At the PBEsol level, Ni5PdB6 (space group Cm, #8) shows a volume of 9.0 Å³/atom.
At the r2SCAN level, Ti4Zr3VGe4 (space group I-42m, #121) shows a volume of 17.6 Å³/atom.
According to optB86b-vdW, SrCaMg3Ga (space group R3m, #160) has a volume of 26.7 Å³/atom.
According to EAM (force field), TiAg5 (space group P4/mmm, #123) has a volume of 17.3 Å³/atom.